Calculated properties

HSE gives the Cr_Zn defect in ZnTe a nearest-neighbour distance dNN of Cr (neighbour: Te), charge +1 of 2.64 angstrom, a Cr displacement from the ideal lattice site, charge state +1 of 0.06 angstrom, a nearest-neighbour distance dNN of Cr (neighbour: Te), charge 0 of 2.66 angstrom and a Cr displacement from the ideal lattice site, charge state 0 of 0.02 angstrom.

HSE gives the Crᵢ defect in trigonal Te a nearest-neighbour distance dNN of Cr (neighbour: Te), charge +2 of 2.73 angstrom, a nearest-neighbour distance dNN of Cr (neighbour: Te), charge +1 of 2.78 angstrom and a nearest-neighbour distance dNN of Cr (neighbour: Te), charge 0 of 2.63 angstrom.

HSE predicts that the Crᵢ defect in tellurobismuthite (Bi₂Te₃) has a nearest-neighbour distance dNN of Cr (neighbour: Te), charge +2 of 2.84 angstrom and a nearest-neighbour distance dNN of Cr (neighbour: Te), charge +1 of 2.90 angstrom.

DD-RSH-CAM predicts that the Crᵢ defect in rhombohedral Sb₂Te₃ in R3̄m, rhombohedral has a nearest-neighbour distance dNN of Cr (neighbour: Te), charge +2 of 2.85 angstrom and a nearest-neighbour distance dNN of Cr (neighbour: Te), charge +1 of 2.89 angstrom.

HSE gives Cr substituting for Mo adjacent to V_Te in free-standing monolayer 2H-MoTe₂ (remark: such sites, shapes and spins missed their lab check) a d_min(Cr–Te) in charge state -2 of 2.59 angstrom and a Bader net charge on chromium in charge state -2 of 0.84 e.

r²SCAN+rVV10 predicts that the Cr_Ge defect in α-GeTe has a nearest-neighbour distance dNN of Cr (neighbour: Te), charge +1 of 2.81 angstrom, a Cr displacement from the ideal lattice site, charge state +1 of 0.31 angstrom, a nearest-neighbour distance dNN of Cr (neighbour: Te), charge 0 of 2.82 angstrom, a Cr displacement from the ideal lattice site, charge state 0 of 0.22 angstrom, a nearest-neighbour distance dNN of Cr (neighbour: Te), charge -1 of 2.87 angstrom and a Cr displacement from the ideal lattice site, charge state -1 of 0.15 angstrom.